DFT results

Task: estimate the LAK result for Zr$_5$GaSn$_3$ (space group #193) (cell and coordinates from the r²SCAN meta-GGA).
Answer: ballistic-limit conductance per cross-sectional area, current crossing the (0001) plane 0.473 ×10¹⁵ S/m², ballistic-limit conductance per cross-sectional area, current crossing the (10$\bar{1}$0) plane 0.247 ×10¹⁵ S/m², ballistic-limit conductance per cross-sectional area, current crossing the (11$\bar{2}$0) plane 0.250 ×10¹⁵ S/m² and ballistic-limit conductance per cross-sectional area, current crossing the (10$\bar{1}$1) plane 0.415 ×10¹⁵ S/m²

Task: estimate the r2SCAN + SOC result for Li$_7$Sn$_2$ (space group #65) (r²SCAN geometry, c < a < b setting).
Answer: ballistic-limit conductance per cross-sectional area, current crossing the (001) plane 0.207 ×10¹⁵ S/m², ballistic-limit conductance per cross-sectional area, current crossing the (100) plane 0.140 ×10¹⁵ S/m², ballistic-limit conductance per cross-sectional area, current crossing the (010) plane 0.0737 ×10¹⁵ S/m², ballistic-limit conductance per cross-sectional area, current crossing the (110) plane 0.123 ×10¹⁵ S/m², ballistic-limit conductance per cross-sectional area, current crossing the (101) plane 0.203 ×10¹⁵ S/m² and ballistic-limit conductance per cross-sectional area, current crossing the (011) plane 0.202 ×10¹⁵ S/m²

Task: estimate the HSE result for SrPdTl$_2$ (space group #63) (r2SCAN-relaxed structure, a < c < b).
Answer: ballistic-limit conductance per cross-sectional area, current crossing the (111) plane 0.499 ×10¹⁵ S/m²

Task: estimate the r2SCAN + SOC result for Y$_3$AlC$_3$ (space group #51) (r2SCAN-relaxed structure, b < a < c) (remark: without dispersion, so weakly bound layers or chains may lie too far apart).
Answer: ballistic-limit conductance per cross-sectional area, current crossing the (111) plane 0.349 ×10¹⁵ S/m²

Task: estimate the r²SCAN result for ReBe$_2$ (space group #194) (remark: not checked against measurements).
Answer: ballistic-limit conductance per cross-sectional area, current crossing the (0001) plane 0.880 ×10¹⁵ S/m², ballistic-limit conductance per cross-sectional area, current crossing the (10$\bar{1}$0) plane 0.705 ×10¹⁵ S/m², ballistic-limit conductance per cross-sectional area, current crossing the (11$\bar{2}$0) plane 0.705 ×10¹⁵ S/m², ballistic-limit conductance per cross-sectional area, current crossing the (10$\bar{1}$1) plane 0.765 ×10¹⁵ S/m² and average Sharvin conductance per unit area over all plane orientations 0.785 ×10¹⁵ S/m²

Task: estimate the GGA-PBEsol result for WCoP (space group #62) (r2SCAN-relaxed structure, b < a < c).
Answer: ballistic-limit conductance per cross-sectional area, current crossing the (111) plane 0.389 ×10¹⁵ S/m²

Q: What does r2SCAN + SOC give for YCd3 (space group Fm-3m) (r2SCAN structure)?
A: The ballistic-limit conductance per cross-sectional area, current crossing the (001) plane is 0.452 ×10¹⁵ S/m², the ballistic-limit conductance per cross-sectional area, current crossing the (110) plane is 0.480 ×10¹⁵ S/m² and the ballistic-limit conductance per cross-sectional area, current crossing the (111) plane is 0.515 ×10¹⁵ S/m².

Q: What does GGA-PBEsol give for MgPd$_5$P (space group #123) (cell and coordinates from the r²SCAN meta-GGA)?
A: The ballistic-limit conductance per cross-sectional area, current crossing the (001) plane is 0.451 ×10¹⁵ S/m², the ballistic-limit conductance per cross-sectional area, current crossing the (100) plane is 0.339 ×10¹⁵ S/m², the ballistic-limit conductance per cross-sectional area, current crossing the (110) plane is 0.365 ×10¹⁵ S/m², the ballistic-limit conductance per cross-sectional area, current crossing the (101) plane is 0.409 ×10¹⁵ S/m² and the ballistic-limit conductance per cross-sectional area, current crossing the (111) plane is 0.406 ×10¹⁵ S/m².

Task: estimate the LAK result for Nb$_3$Be$_2$ (space group #127) (cell and coordinates from the r²SCAN meta-GGA).
Answer: ballistic-limit conductance per cross-sectional area, current crossing the (001) plane 0.896 ×10¹⁵ S/m², ballistic-limit conductance per cross-sectional area, current crossing the (100) plane 0.742 ×10¹⁵ S/m², ballistic-limit conductance per cross-sectional area, current crossing the (110) plane 0.682 ×10¹⁵ S/m², ballistic-limit conductance per cross-sectional area, current crossing the (101) plane 0.879 ×10¹⁵ S/m² and ballistic-limit conductance per cross-sectional area, current crossing the (111) plane 0.856 ×10¹⁵ S/m²

Task: estimate the HSE result for Y$_3$Zn$_{11}$ (space group #71) (r2SCAN-relaxed structure, a < b < c).
Answer: ballistic-limit conductance per cross-sectional area, current crossing the (111) plane 0.532 ×10¹⁵ S/m²

Task: estimate the r2SCAN + SOC result for rock salt lanthanum monotelluride (space group #225) (cell and coordinates from the r²SCAN meta-GGA) (remark: without dispersion, so weakly bound layers or chains may lie too far apart).
Answer: ballistic-limit conductance per cross-sectional area, current crossing the (001) plane 0.493 ×10¹⁵ S/m², ballistic-limit conductance per cross-sectional area, current crossing the (110) plane 0.533 ×10¹⁵ S/m² and ballistic-limit conductance per cross-sectional area, current crossing the (111) plane 0.548 ×10¹⁵ S/m²

Q: What does r2SCAN + SOC give for Ti$_2$ReB$_2$ (space group #127) (cell and coordinates from the r²SCAN meta-GGA)?
A: The ballistic-limit conductance per cross-sectional area, current crossing the (001) plane is 0.579 ×10¹⁵ S/m², the ballistic-limit conductance per cross-sectional area, current crossing the (100) plane is 0.318 ×10¹⁵ S/m², the ballistic-limit conductance per cross-sectional area, current crossing the (110) plane is 0.301 ×10¹⁵ S/m², the ballistic-limit conductance per cross-sectional area, current crossing the (101) plane is 0.519 ×10¹⁵ S/m² and the ballistic-limit conductance per cross-sectional area, current crossing the (111) plane is 0.476 ×10¹⁵ S/m².